First-principles data

PBEsol gives Ga<sub>4</sub>Sb<sub>3</sub>P (P-43m) an electronic density of states near the Fermi level (within about 0.2 eV) of 0.020 states/eV per atom, a modulus of rigidity (Hill average) of 34.13 GPa, an E<sub>Hill</sub> of 85.49 GPa, a second-order elastic constant C<sub>11</sub> of 90.36 GPa, a second-order elastic constant C<sub>12</sub> of 41.13 GPa and a second-order elastic constant C<sub>44</sub> of 42.48 GPa.
r2SCAN predicts that Ir<sub>2</sub>Ca (Fd-3m) (same cell size and shape as SrIr<sub>2</sub>) has an electronic density of states near the Fermi level (within about 0.2 eV) of 0.976 states/eV per atom.
revPBE predicts that WC-type tantalum monocarbide has an electronic density of states near the Fermi level (within about 0.2 eV) of 0.846 states/eV per atom, a ⟨v<sub>F</sub>⟩ of 3.603 10⁵ m/s, a modulus of rigidity (Hill average) of 135.2 GPa, an E<sub>Hill</sub> of 351.0 GPa and an energy relative to the rock-salt phase of 418.7 meV/atom. Measurements on TaC (B1, Fm-3m) find a shear modulus of 220 GPa (300 K). Measurements on TaC (Fm-3m) find a Young's modulus of 560 GPa.
LDA gives CoPtRuTa (Pmmm) (under an applied pressure of 7.5 GPa) an electronic density of states near the Fermi level (within about 0.2 eV) of 0.709 states/eV per atom and a ⟨v<sub>F</sub>⟩ of 3.721 10⁵ m/s.
PBEsol predicts that Ru7Co (Amm2) (-1% uniaxial strain along [001]) has an electronic density of states near the Fermi level (within about 0.2 eV) of 0.944 states/eV per atom, a strain-induced change in total energy of 2.021 meV/atom and a uniaxial stress σ (positive in tension) of -4.930 GPa.
PBEsol gives GaTi<sub>2</sub> (P6<sub>3</sub>/mmc) (under an applied pressure of 2.5 GPa) an electronic density of states near the Fermi level (within about 0.2 eV) of 1.130 states/eV per atom.
LDA gives NiFeB<sub>2</sub> (Pmc2<sub>1</sub>) (remark: doubtful) an electronic density of states near the Fermi level (within about 0.2 eV) of 0.233 states/eV per atom.
PBEsol predicts that SnCu<sub>2</sub>Co (Pmmn) has an electronic density of states near the Fermi level (within about 0.2 eV) of 0.619 states/eV per atom.
r2SCAN predicts that PbZr<sub>2</sub>O<sub>3</sub> (P-6m2) has an electronic density of states near the Fermi level (within about 0.2 eV) of 0.540 states/eV per atom.
r2SCAN predicts that bcc molybdenum has an electronic density of states near the Fermi level (within about 0.2 eV) of 0.567 states/eV per atom, a ⟨v<sub>F</sub>⟩ of 8.303 10⁵ m/s, a modulus of rigidity (Hill average) of 127.8 GPa, an E<sub>Hill</sub> of 331.8 GPa, a second-order elastic constant C<sub>11</sub> of 494.2 GPa and a second-order elastic constant C<sub>12</sub> of 162.5 GPa. In the lab, it shows a shear modulus of 125 GPa (bcc, polycrystal), a Young's modulus of 317 GPa (bcc, 293 K), a C11 of 460 GPa (bcc) and a C12 of 176 GPa (single crystal, 293 K, ultrasonic).
r2SCAN+D4 gives Au<sub>2</sub>ClI (R-3m) an electronic density of states near the Fermi level (within about 0.2 eV) of 0.307 states/eV per atom and a ⟨v<sub>F</sub>⟩ of 4.555 10⁵ m/s.
r2SCAN gives Ga<sub>2</sub>AgLi (Fm-3m) an electronic density of states near the Fermi level (within about 0.2 eV) of 0.276 states/eV per atom.
LAK predicts that D023 HfAl3 (I4/mmm) has an electronic density of states near the Fermi level (within about 0.2 eV) of 0.269 states/eV per atom.
vdW-DF-C09 predicts that sulphur (Pm-3m) (ε_[111] = +1.5%, uniaxial) has an electronic density of states near the Fermi level (within about 0.2 eV) of 0.463 states/eV per atom and a ⟨v<sub>F</sub>⟩ of 14.82 10⁵ m/s.
r2SCAN predicts that CGeSi<sub>6</sub> (P3m1) has an electronic density of states near the Fermi level (within about 0.2 eV) of 0.082 states/eV per atom.
r2SCAN gives CoMo<sub>2</sub> (Fm-3m) (under an applied pressure of 10 GPa) an electronic density of states near the Fermi level (within about 0.2 eV) of 1.206 states/eV per atom and a ⟨v<sub>F</sub>⟩ of 3.490 10⁵ m/s.
r2SCAN predicts that Ti2NBr (P-6m2) (+2% biaxial strain in the (0001) plane, other dimensions held) has an electronic density of states near the Fermi level (within about 0.2 eV) of 0.502 states/eV per atom and a ⟨v<sub>F</sub>⟩ of 3.079 10⁵ m/s.
PBE gives Cu<sub>2</sub>Ni<sub>2</sub>Co (R3m) (-1.5% (0001) biaxial strain) an electronic density of states near the Fermi level (within about 0.2 eV) of 0.915 states/eV per atom, a near-E<sub>F</sub> spin polarization of -51.80 % and a highest spin moment of any atom of 1.622 Bohr magnetons.
PBEsol gives In<sub>3</sub>Co<sub>4</sub>Au (P-6m2) (under an applied pressure of 5 GPa) an electronic density of states near the Fermi level (within about 0.2 eV) of 0.975 states/eV per atom, a near-E<sub>F</sub> spin polarization of -62.51 % and a highest spin moment of any atom of 1.853 Bohr magnetons.
PBE predicts that RuZrCaPbO<sub>6</sub> (F-43m) has an electronic density of states near the Fermi level (within about 0.2 eV) of 0.264 states/eV per atom and a near-E<sub>F</sub> spin polarization of -96.28 %.
PBEsol gives rock-salt LaP (Fm-3m) (remark: doubtful) an electronic density of states near the Fermi level (within about 0.2 eV) of 0.114 states/eV per atom.
PBEsol+D3(BJ) gives GaInSe<sub>2</sub> (P4/mmm) an electronic density of states near the Fermi level (within about 0.2 eV) of 0.373 states/eV per atom, a modulus of rigidity (Hill average) of 24.17 GPa, an E<sub>Hill</sub> of 65.05 GPa, a second-order elastic constant C<sub>11</sub> of 98.43 GPa, a second-order elastic constant C<sub>12</sub> of 62.20 GPa and a second-order elastic constant C<sub>13</sub> of 47.26 GPa.
PBEsol gives C15 Co<sub>2</sub>Nb (Fd-3m) (+2% (001) biaxial strain) an electronic density of states near the Fermi level (within about 0.2 eV) of 1.618 states/eV per atom, a strain-induced change in total energy of 12.17 meV/atom and a mean in-plane normal stress in the tension-positive convention of 7.622 GPa.
PBEsol predicts that Li2Pt (P63/mmc) has an electronic density of states near the Fermi level (within about 0.2 eV) of 0.140 states/eV per atom.